Au₇Ga₃ (P6₃mc)
functional: r2SCAN meta-GGA
unscreened plasma energy of free electrons: 4.98 eV
least unscreened plasma energy over polarisations: 4.22 eV
plasmonic quality −ε1/ε2 at 633 nm: 0.63
sunlight absorbed by an opaque piece: 29 %
daylight through a 10 nm film: 19 %
width of hyperbolic range: 0.00 eV

Rh₄In₃Al (P4/mmm)
functional: r2SCAN meta-GGA
mean Bader charge (Rh): -1.01 e
mean Bader charge (In): 0.68 e
mean Bader charge (Al): 2.00 e

V₂PtGe (P4/mmm)
functional: r2SCAN meta-GGA
colour CIELAB (L*): 77
colour CIELAB (a*): -1
colour CIELAB (b*): 3
colour CIELAB (C*): 3

TiPt₅Zn₄ (P4/mmm)
functional: r2SCAN meta-GGA
sizes of spin moments (with spin-orbit coupling, Ti): 0.60 μB

Ti₂NiPd (Pmm2)
functional: r2SCAN meta-GGA
states at the Fermi level: 0.93 per eV per atom

Fe(SeO₄)F (C2/c)
functional: HSE06 hybrid DFT
computed band gap: 3.94 eV

Ba₅Gd₈Zn₄O₂₁ (I4/m)
functional: HSE06 hybrid DFT
computed least direct gap: 4.77 eV

BaPdSn2 (Cmcm)
functional: r2SCAN meta-GGA
states at the Fermi level: 0.51 per eV per atom

CH3O7PrS (P43)
functional: r2SCAN+rVV10
hole mass (in the ab plane): 6.7 m_e
hole mass (along c): 2.5 m_e

Sr₃Cu₃Si (C2/m)
functional: r2SCAN meta-GGA
states at the Fermi level: 0.46 per eV per atom

K₂BaS₁₂O₁₂ (P2/c)
functional: r2SCAN meta-GGA
mean Bader charge (K): 0.91 e
mean Bader charge (Ba): 1.75 e
mean Bader charge (S): 1.10 e
mean Bader charge (O): -1.39 e

Rh₂CuZn (P4/mmm)
functional: r2SCAN meta-GGA
permittivity at 633 nm (ε1): -5.5
permittivity at 633 nm (ε2): 14

CsKTiSeS2 (C2/m)
functional: r2SCAN+rVV10
field gradient Vzz (Se): 4.37 ×10²¹ V/m²
field gradient's asymmetry (Se): 0.62

CaCdSnCl₆ (P-31c), 119Sn Mössbauer spectrum
functional: r2SCAN+rVV10
isomer shift against CaSnO3 or SnO2 (Sn): 4.38 mm/s
quadrupole splitting (Sn): -0.04 mm/s
field gradient Vzz (Sn): 0.49 ×10²¹ V/m²
field gradient's asymmetry (Sn): 0.00

BaSrZnSe₃ (Pnma)
functional: r2SCAN with spin–orbit coupling
valence spin splitting: 0.00 meV
valence spin splitting coefficient α: 0.00 eV Å
conduction spin splitting: 0.00 meV
conduction spin splitting coefficient α: 0.00 eV Å

Ba₂Rh₃Sn (R-3m)
functional: r2SCAN meta-GGA
bulk modulus: 87 GPa

Ba₂Zn₅Al₃ (P-4m2)
functional: r2SCAN meta-GGA
remark: metallic, and in good metals electrons carry most of the heat
bulk over shear modulus: 2.05
longitudinal sound speed: 4.07 km/s
transverse sound speed: 2.21 km/s
mean sound speed: 2.46 km/s
Debye temperature: 260 K
minimum lattice thermal conductivity: 0.59 W/(m K)

TlCeCuS₃ (Cmcm)
functional: r2SCAN meta-GGA
mean Bader charge (Tl): 0.68 e
mean Bader charge (Ce): 1.92 e
mean Bader charge (Cu): 0.48 e
mean Bader charge (S): -1.03 e

Li₂Sc₂HfS₆ (C2/m)
functional: r2SCAN meta-GGA
distance to the next valence band: 0.00 eV

FrAuS₂ (Cmcm)
functional: r2SCAN+rVV10
electron density of states mass: 1.9 m_e
effective density of conduction states at 300 K: 6.4e+19 per cm³
distance to the next conduction band: 0.00 eV
hole mass: 1.3 m_e
hole density of states mass: 3.3 m_e
effective density of valence states at 300 K: 1.5e+20 per cm³

FeNi₁₅Ge₄ (P4/mmm)
functional: r2SCAN meta-GGA
formation energy: -0.21 eV/atom

Mg2Pb (Fm-3m)
functional: r2SCAN meta-GGA
energy above hull: 0.0 meV/atom
cohesive energy: 2.25 eV/atom
density: 5.33 g/cm³
formation energy with spin-orbit coupling: -0.190 eV/atom
expt.: density 5.1 g/cm³ (antifluorite), formation enthalpy -52.72 kJ/mol (antifluorite, 300 K)

Rb₃AcPu₂S₆ (C2/m)
functional: r2SCAN+rVV10
magnetisation: 0.33 T

BaAgAuSn₂ (I-4m2)
functional: r2SCAN meta-GGA
states at the Fermi level: 0.35 per eV per atom